Simulation summary

DFT (r2SCAN) run on Ba5 Cs1 Nb3 O18 Ta3 (Pmm2) finished: width of the clear window above the lowest plasmon = 2.63 eV, width of the hyperbolic range of photon energy = 0.00 eV, chroma C* = 67, lightness L* = 39, redness a* = 64, yellowness b* = 18
DFT (r2SCAN) run on Ba2 O5 V2 (P4/mmm) finished: width of the clear window above the lowest plasmon = 0.31 eV, width of the hyperbolic range of photon energy = 0.51 eV, chroma C* = 11, lightness L* = 47, redness a* = -3, yellowness b* = -11
DFT (r2SCAN) run on N2 Y1 Zr1 (Fd-3m) finished: width of the clear window above the lowest plasmon = 0.45 eV, width of the hyperbolic range of photon energy = 0.00 eV, chroma C* = 79, lightness L* = 78, redness a* = 20, yellowness b* = 77
r2SCAN+rVV10 run on Ag3 Ba2 K1 Te6 (Immm) finished: width of the clear window above the lowest plasmon = 0.00 eV, width of the hyperbolic range of photon energy = 1.57 eV, chroma C* = 16, lightness L* = 49, redness a* = 11, yellowness b* = -12
DFT (r2SCAN) run on Ca1 N4 Ti3 (P63/mmc) finished: width of the clear window above the lowest plasmon = 0.00 eV, width of the hyperbolic range of photon energy = 0.13 eV, chroma C* = 10, lightness L* = 49, redness a* = 5, yellowness b* = -9
DFT (r2SCAN) run on Na7Ca2Pd (P4/nmm) finished: width of the clear window above the lowest plasmon = 0.05 eV, width of the hyperbolic range of photon energy = 0.00 eV, chroma C* = 6, lightness L* = 95, redness a* = -1, yellowness b* = 6
r2SCAN+rVV10 run on B4 K1 N4 (P-6m2) finished: width of the clear window above the lowest plasmon = 3.48 eV, width of the hyperbolic range of photon energy = 0.78 eV, chroma C* = 11, lightness L* = 47, redness a* = 2, yellowness b* = 11
DFT (r2SCAN) run on Ca1 N2 O2 Sc3 (R-3m) finished: width of the clear window above the lowest plasmon = 1.43 eV, width of the hyperbolic range of photon energy = 0.51 eV, chroma C* = 49, lightness L* = 55, redness a* = 26, yellowness b* = 42
DFT (r2SCAN) run on Ba1 Ga1 N1 (P4/nmm) finished: width of the clear window above the lowest plasmon = 0.13 eV, width of the hyperbolic range of photon energy = 0.10 eV, chroma C* = 7, lightness L* = 56, redness a* = 3, yellowness b* = -7
r2SCAN+rVV10 run on Ag1 Au1 K2 (Cmcm) finished: width of the clear window above the lowest plasmon = 0.00 eV, width of the hyperbolic range of photon energy = 0.21 eV, chroma C* = 3, lightness L* = 74, redness a* = -3, yellowness b* = -1
r2SCAN+rVV10 run on Cu4 Ge3 Li7 Mg1 Si1 (R3m) finished: width of the clear window above the lowest plasmon = 0.25 eV, width of the hyperbolic range of photon energy = 0.00 eV, chroma C* = 42, lightness L* = 46, redness a* = 32, yellowness b* = -27
DFT (r2SCAN) run on B4 N4 Rb1 (P-6m2) finished: width of the clear window above the lowest plasmon = 3.56 eV, width of the hyperbolic range of photon energy = 0.79 eV, chroma C* = 22, lightness L* = 46, redness a* = -2, yellowness b* = 22
DFT (r2SCAN) run on Cu1 Mg1 S2 (R3m) finished: width of the clear window above the lowest plasmon = 2.18 eV, width of the hyperbolic range of photon energy = 0.04 eV, chroma C* = 39, lightness L* = 42, redness a* = 34, yellowness b* = 20
DFT (r2SCAN) run on ZnSc8Ti9N18 (R3m) finished: width of the clear window above the lowest plasmon = 0.00 eV, width of the hyperbolic range of photon energy = 0.00 eV, chroma C* = 7, lightness L* = 51, redness a* = -4, yellowness b* = -6
DFT (r2SCAN) run on Na3BaNiBi5 (P4/nmm) finished: width of the clear window above the lowest plasmon = 0.00 eV, width of the hyperbolic range of photon energy = 1.61 eV, chroma C* = 6, lightness L* = 83, redness a* = 2, yellowness b* = 6
DFT (r2SCAN) run on Al1 O5 Zn4 (I-4) finished: width of the clear window above the lowest plasmon = 3.31 eV, width of the hyperbolic range of photon energy = 0.00 eV, chroma C* = 65, lightness L* = 30, redness a* = 58, yellowness b* = 29